At the r2SCAN level, the (101̄0) surface of Mn₃N (P6₃22) shows a surface energy of 1.48 J/m2.
At the r2SCAN level, ordered MgSe₀.₂S₀.₈ (I4/mmm) shows a shear modulus of 55 GPa and a Young's modulus of 132 GPa.